Measurements on Mn3Al2Si3O12 (Ia-3d) find a shear modulus of 96.3 GPa (spessartite, garnet, single crystal, 298 K, 95 mol% spessartite). We ran r2SCAN+U on Mn3Al2Si3O12 (Ia-3d) and found that its shear modulus is 95 GPa and its Young's modulus is 242 GPa.
When Mg3V2O5 (C2/m) is calculated with r2SCAN+U, the shear modulus is 123 GPa and the Young's modulus is 298 GPa.
When Y2HfO5 (Cmcm) is calculated with r²SCAN, the shear modulus is 51 GPa and the Young's modulus is 139 GPa.
We ran r²SCAN on Sr4Be4Ge19 (I-43m) and found that its shear modulus is 48 GPa and its Young's modulus is 117 GPa.
When tricopper antimonide (P6_3/mmc) is calculated with r²SCAN, the shear modulus is 17 GPa and the Young's modulus is 50 GPa.
When HgMnTe3O12 (P2) is calculated with r2SCAN+U, the shear modulus is 24 GPa and the Young's modulus is 66 GPa.
We ran r2SCAN+rVV10 on CrV5F24 (P2) and found that its shear modulus is 24 GPa and its Young's modulus is 58 GPa.
When GeMoO4 (P2_1/c) is calculated with r2SCAN+U, the shear modulus is 118 GPa and the Young's modulus is 304 GPa.
We ran r²SCAN on Sn(PO4)(OH)·H2O (P-1) and found that its shear modulus is 28 GPa and its Young's modulus is 72 GPa.
We ran r²SCAN on Y3ZnPO3F2 (R-3m) and found that its shear modulus is 66 GPa and its Young's modulus is 169 GPa.
We ran r²SCAN on Ag2MgGeO4 (Pc) and found that its shear modulus is 19 GPa and its Young's modulus is 53 GPa.
When CaLaScHfO6 (P2_1) is calculated with r²SCAN, the shear modulus is 87 GPa and the Young's modulus is 223 GPa.
We ran r2SCAN+rVV10 on LaVO4 (I41/a) and found that its shear modulus is 49 GPa and its Young's modulus is 132 GPa.
When Nb5Sn4 (I4/m) is calculated with LDA, the shear modulus is 37 GPa and the Young's modulus is 99 GPa.
We ran r²SCAN on MgTi4Ni5Pd10 (P4/m) and found that its shear modulus is 89 GPa and its Young's modulus is 231 GPa.
We ran r²SCAN on cesium metavanadate (Pbcm) and found that its shear modulus is 13 GPa and its Young's modulus is 34 GPa.